First-principles data

formula  method  remark  harmonic free energy of adsorption at 10 Pa (200 °C) [eV]  harmonic free energy of adsorption at 10 Pa (300 °C) [eV]  harmonic free energy of adsorption at 10 Pa (400 °C) [eV]
Nb(N(CH₃)₂)5 adsorbed on a (101̄2)-oriented, silicon-terminated NbSi₂ substrate  optB88-vdW//rev-vdW-DF2  the same calculation in rev-vdW-DF2 missed its lab check on binding energies  0.27  0.56  0.85
SiBr2 adsorbed on Si-terminated hexagonal MoSi2(10-11)  RPBE//rev-vdW-DF2  the same calculation in rev-vdW-DF2 missed its lab check on binding energies; some starts fell apart, so it may be short-lived  -0.23  0.04  0.30
SiH3I adsorbed on Si-terminated ZrSi2(021) (axes c < a < b)  r²SCAN+rVV10//rev-vdW-DF2  the same calculation in rev-vdW-DF2 missed its lab check on binding energies  0.66  0.90  1.14
SiH₃I adsorbed at the Ru/Si-terminated (110) face of CsCl-type RuSi  r²SCAN+rVV10//rev-vdW-DF2  the same calculation in rev-vdW-DF2 missed its lab check on binding energies; a pose with a barely broken bond is lower; some starts fell apart, so it may be short-lived  -0.74  -0.48  -0.23
C₂H₄ adsorbed on the Al-terminated Al₃Ti(110) surface  r²SCAN+rVV10//rev-vdW-DF2  the same calculation in rev-vdW-DF2 missed its lab check on binding energies  0.69  0.95  1.20
CH₃C(O)CHCCH₂(ads) on Al₃Sc(111) with Al/Sc termination  rev-vdW-DF2  this method missed its lab check on binding energies  -1.76  -1.45  -1.14
SiCl₄(ads) on NiSi(111) with Ni/Si termination  optB88-vdW//rev-vdW-DF2  the same calculation in rev-vdW-DF2 missed its lab check on binding energies  0.66  0.89  1.11
H2O adsorbed on Si-terminated tetragonal WSi2(112)  r²SCAN+rVV10//rev-vdW-DF2  the same calculation in rev-vdW-DF2 missed its lab check on binding energies  0.49  0.71  0.91
CO on the Si/Ti-terminated C54 TiSi₂(131) surface (a < b < c setting)  rev-vdW-DF2  this method missed its lab check on binding energies  -0.64  -0.39  -0.15
MoO₂Cl/Mo(110)  r²SCAN+rVV10//rev-vdW-DF2  the same calculation in rev-vdW-DF2 missed its lab check on binding energies; some starts fell apart, so it may be short-lived  -4.47  -4.17  -3.88
AlHF₂/Rh(111)  r²SCAN+rVV10//rev-vdW-DF2  the same calculation in rev-vdW-DF2 missed its lab check on binding energies; a bond is so stretched that an adsorbate may be little more than its pieces; the slab's lower magnetic state isn't used  -1.61  -1.37  -1.13
C₂H₄ adsorbed on the Si-terminated TaSi₂(101̄2) surface  optB88-vdW//rev-vdW-DF2  the same calculation in rev-vdW-DF2 missed its lab check on binding energies  0.27  0.53  0.79
CH₃NCCH₂ adsorbed on the Al-terminated RuAl(100) surface  RPBE//rev-vdW-DF2  the same calculation in rev-vdW-DF2 missed its lab check on binding energies  -0.16  0.14  0.43
SiI₂ adsorbed on the Si-terminated CoSi₂(111) surface  rev-vdW-DF2  this method missed its lab check on binding energies  -1.07  -0.80  -0.53
CH₃NCH₂ adsorbed on the Al-terminated Al₃Ta(110) surface  r²SCAN+rVV10//rev-vdW-DF2  the same calculation in rev-vdW-DF2 missed its lab check on binding energies  -0.29  -0.01  0.26
single-atom I adsorbate on the mixed Al+Rh termination of RhAl(110)  rev-vdW-DF2  this method missed its lab check on binding energies  -2.14  -1.93  -1.73
H₂/Ru(101̄1)  RPBE//rev-vdW-DF2  the same calculation in rev-vdW-DF2 missed its lab check on binding energies; some starts fell apart, so it may be short-lived  0.61  0.80  0.99
N2 adsorbed on Ir(111)  r²SCAN+rVV10//rev-vdW-DF2  the same calculation in rev-vdW-DF2 missed its lab check on binding energies  0.36  0.58  0.80
CH3OH adsorbed on Al-terminated θ-CuAl2(001)  r²SCAN+rVV10//rev-vdW-DF2  the same calculation in rev-vdW-DF2 missed its lab check on binding energies  0.29  0.53  0.77
RhH(PF₃)₄/RhSi(011) (MnP-type, Si-terminated, axes b < a < c)  r²SCAN+rVV10//rev-vdW-DF2  the same calculation in rev-vdW-DF2 missed its lab check on binding energies  0.56  0.84  1.11
CH₃CH₂CH₂CH₃(ads) on IrAl(110) with Al/Ir termination  optB88-vdW//rev-vdW-DF2  the same calculation in rev-vdW-DF2 missed its lab check on binding energies  0.62  0.85  1.07
Al(CH3)3 adsorbed on Cu(111)  rev-vdW-DF2  this method missed its lab check on binding energies  0.44  0.68  0.93
CH₃I adsorbed on the Si-terminated NiSi₂(111) surface  rev-vdW-DF2  this method missed its lab check on binding energies  0.71  0.92  1.13
CH₃CH₂CH₃ adsorbate on Ni-terminated δ-Ni₂Si(100) (lattice axes b < a < c)  optB88-vdW//rev-vdW-DF2  the same calculation in rev-vdW-DF2 missed its lab check on binding energies  0.56  0.79  1.02